Computed values

When Ca4Mg5Sc in P4/mmm is calculated with r²SCAN, the a is 3.825 Å, the unit-cell edge length c is 20.16 Å, the D_calc is 1.839 g cm⁻³, the average nearest-neighbor distance is 3.349 Å and the smallest interatomic separation is 3.164 Å. We ran GGA-PBEsol on Pd1 V4 in Fmmm and found that its a is 3.062 Å, its unit cell dimension b is 4.244 Å, its unit-cell edge length c is 20.43 Å, its D_calc is 7.761 g cm⁻³, its average nearest-neighbor distance is 2.511 Å and its smallest interatomic separation is 2.485 Å. When AgGaSnS4 in I-4 is calculated with r²SCAN, the a is 5.775 Å and the unit-cell edge length c is 10.19 Å. When Au4 O4 Si1 in P42/n is calculated with r²SCAN, the a is 6.951 Å, the D_calc is 10.94 g cm⁻³ and the average distance from Si to its 4 nearest neighbors is 1.648 Å. When As2 K1 in C2/m is calculated with HSE, the a is 13.17 Å, the unit cell dimension b is 3.646 Å, the unit-cell edge length c is 9.017 Å, the D_calc is 3.540 g cm⁻³, the average nearest-neighbor distance is 2.797 Å and the β angle of the conventional unit cell is 125.1 degrees. We ran r2SCAN+rVV10 on an iron-on-vanadium substitution in Hf2 S10 Ti1 V2 in P-3m1 (substituted fraction x = 1/6) and found that its a is 3.480 Å, its unit-cell edge length c is 28.48 Å, its average distance from the dopant site to its 6 nearest neighbors is 2.373 Å and its relative change in mean atomic volume is 0.481 %. We ran r²SCAN on a titanium-on-calcium substitution in As1 Ca1 N1 Ni1 in P4/nmm (substituted fraction x = 1/8) and found that its a is 3.694 Å, its unit-cell edge length c is 8.517 Å, its average distance from the dopant site to its 5 nearest neighbors is 2.133 Å and its relative change in mean atomic volume is -1.546 %. We ran GGA-PBEsol on SmTlSe2 in R-3m and found that its a is 4.238 Å, its unit-cell edge length c is 22.21 Å, its D_calc is 7.395 g cm⁻³, its average nearest-neighbor distance is 2.992 Å and its smallest interatomic separation is 2.908 Å. Experiment gives it a = 4.27, c = 23.1 Å (α-NaFeO2 type). Experiment gives SmTlSe2 (monoclinic) a density of 6.94 g/cm³ (X-ray). When trivanadium heptoxide in Pmmn is calculated with r2SCAN+D3(BJ), the a is 5.374 Å, the unit cell dimension b is 10.54 Å and the unit-cell edge length c is 4.286 Å. When rubidium oxide in R-3m is calculated with GGA-PBEsol, the a is 4.171 Å, the unit-cell edge length c is 37.74 Å, the D_calc is 3.275 g cm⁻³, the average nearest-neighbor distance is 2.727 Å and the smallest interatomic separation is 2.723 Å. Experimentally, Rb2O (Fm-3m) has a density of 4 g/cm³. When an arsenic-on-antimony substitution in Sb2 Se2 Te1 in R-3m (substituted fraction x = 1/14) is calculated with r2SCAN+rVV10, the a is 4.114 Å, the unit-cell edge length c is 29.78 Å, the average distance from the dopant site to its 6 nearest neighbors is 2.906 Å and the relative change in mean atomic volume is -0.077 %. We ran r²SCAN on In4 Mg1 Se8 Sn1 in R3m and found that its a is 8.175 Å and its unit-cell edge length c is 19.82 Å.